pristine Ir(111) slab, band of the symmetric Ir-O stretch of O bonded to three Ir (one mode per cell) at the reacting site after the step OH* → O* + H* (earlier: OH is adsorbed alone), lateral cell size 1.0 nm²
functional: GGA-PBEsol
remark: such values missed their lab check in r2SCAN+rVV10; the product may have lower forms
vibrational frequency in the harmonic approximation: 532 cm⁻¹

bare Ta(110), ordered monolayer of the phosphonic acid C12H24F3O3P (R-PO(OH)2 → RPO3H* + ½ H2, R = 12,12,12-trifluorododecyl), 4.35 molecules per nm², 1 per cell
functional: rev-vdW-DF2
gauche defect count of the molecular tails: 0 per cell
average number of molecule–surface bonds: 2 per molecule
avg. bond length, adsorbate O to substrate Ta: 2.13 Å

O/TiN(111) (1 ML in bulk-continuation N sites, 1/3 of the O present as OH), C atom (in C2H5Zn; bonded to 2 H, C and Zn) of the adsorbed product of the step O-H* + ZnEt2 → O-ZnEt* + C2H6, surface coverage 1.08 nm⁻²
functional: r2SCAN ΔSCF on r2SCAN+rVV10 geometries
remark: not checked against measurements; an idealized termination; the product may have lower forms
initial-state part of the C 1s shift (relative to C bonded to 2 H, C and Zn in gaseous ZnEt2, after adding the adsorbate-free surface's work function): -0.04 eV

wurtzite AlN co-doped with Zn (16.7% of cation sites) and Hf (16.7% of cation sites), (0001) film, ε_xx = ε_yy = 0%, single SQS cell (Al32Zn8Hf8N48), lowest unconstrained switching pathway found, 48 f.u. switched
functional: LDA
remark: not checked against measurements
polarization reversal barrier: 74.9 meV per formula unit

bare Pt(111), surface Pt atom (bonded to H and 9 Pt, and to As of the adsorbate; 0.1 Å above the adsorbate-free surface's top heavy atom) beside reacted AsH3 (split into As (on Pt) and 3 × H (on Pt)), coverage 0.94 per nm²
functional: PBEsol ΔSCF on r2SCAN+rVV10 geometries
remark: its lab check passed, but had no case like this; other products may be lower
Pt 4f7/2 core-level binding energy relative to E_F (calibrated against one experimental peak): 71.38 eV
Pt 4f7/2 binding energy shift relative to the substrate peak: 0.32 eV

an extra Al atom in amorphous Ru37Ta37N26, relaxed from the largest voids, mean over sites
functional: r²SCAN
remark: not checked against measurements; a learned potential made the glass
solution energy relative to bulk Al: 0.04 eV

gaseous Mg(thf)(C5H5)2, of the crystal in space group C2/c, Z = 2 (primitive cell)
functional: rev-vdW-DF2
μ: 6.13 D
harmonic wavenumber of the lowest-frequency vibrational mode: 2 cm⁻¹
average Mg–O bond length: 2.109 Å
average Mg–C bond length: 2.427 Å

amorphous phase of In-Ga-Zn-O with 10:1:1 cation stoichiometry, O atom (bonded to 3 In and 1 Zn; 3.32 Å from the defect) at an O vacancy with one H 2.6 Å away (charge -1; as H on metal; the missing O was bonded to 3 In; the metals nearest to the vacant site are In at 1.9 Å, In at 2.2 Å, In at 2.3 Å, In at 2.9 Å and Zn at 3.2 Å)
functional: LAK on r2SCAN geometries
remark: such values missed their lab check; a learned potential made the glass; it may ionize in a larger cell; metals trap two of the electrons, and in HSE06 such forms are almost never as stable as charge +1
C_Q(¹⁷O): 1.46 MHz